Calculated properties

| crystal | symmetry | experimental value | method | remark | result |
|---|---|---|---|---|---|
| monoclinic Sr4Al6O11Te | Cm | - | G0W0@r2SCAN, before the exciton | - | calculated band gap by G0W0, before the exciton 4.74 eV |
| hexagonal Li3Pd4Cu3 | P-6m2 | - | DFT (r2SCAN) | - | density 8.00 g/cm³; energy above competing phases 51 meV/atom; cohesive energy 3.52 eV/atom; states at Fermi level 0.34 per eV per atom |
| cubic PdBe5 | F-43m | - | DFT (PBEsol) | - | resistivity at 300 K 26.7 μΩ cm |
| trigonal CaNi2Ge2 | P-3m1 | - | DFT (r2SCAN) | - | net moment 0.00 μB per atom |
| cubic CsI (caesium iodide) | Fm-3m | - | DFT (r2SCAN) | - | net moment 0.00 μB per atom |
| monoclinic PdTeO3 | C2/m | - | r2SCAN+rVV10 | - | net moment 0.00 μB per atom |
| tetragonal AgCdVO4 | P-421m | - | DFT (r2SCAN) | - | calculated band gap 1.90 eV |
| orthorhombic LuSBr | Pmmn | - | r2SCAN+D4 | without LO-TO splitting | top optical phonon 327 cm⁻¹ |
| CdZnGeS4 | I-4 | - | hybrid DFT (HSE06) | - | energy of formation -0.65 eV per atom |
| B1 rubidium iodide | - | density = 3.551 g/cm³ (cubic, single crystal, 300 K), cohesive energy = 125.5 kcal/mol (298 K) | r2SCAN+rVV10 | - | density 3.62 g/cm³; energy above competing phases -283 meV/atom; cohesive energy 2.85 eV/atom |
| tetragonal K2NbOBr5 | P4mm | - | r2SCAN+rVV10 | - | energy of formation -1.65 eV per atom |
| orthorhombic Li6NiZn2Si3 | Imm2 | - | DFT (PBEsol) | - | net moment 0.00 μB per atom |
| D022 NbPd3 | I4/mmm | - | r2SCAN+rVV10 | - | density 11.33 g/cm³; energy above competing phases -44 meV/atom; cohesive energy 5.47 eV/atom; states at Fermi level 0.45 per eV per atom |
| orthorhombic ScSCl | Pmmn | - | DFT (r2SCAN) | - | calculated Kane energy of the transition across the least direct gap 0.00 eV |
| MgPt4Ga4 | R-3m | - | DFT (r2SCAN) | - | volume 16.0 Å³ per atom |
| CsAl(CO3)2 | R-3 | - | hybrid DFT (HSE06) | - | volume 13.2 Å³ per atom |